Calculations on the transition state of the gas-phase silylation Mo(CH2CHCH2)Cp(CO)2 + Si2Cl6 → Mo(SiCl3)Cp(CO)2 + SiCl3CH2CHCH2 (singlet path) with ωB97X-D3(BJ) yield a breaking Mo–C bond length of 2.18 Å, a Mo-C Mayer bond order (breaking bond) of 1.57, a breaking Si–Si bond length of 3.28 Å, a Mayer bond order of the scissile Si–Si bond of 0.24, an incipient Mo–Si bond distance of 4.21 Å and a MBO of the forming Mo–Si bond of 0.00.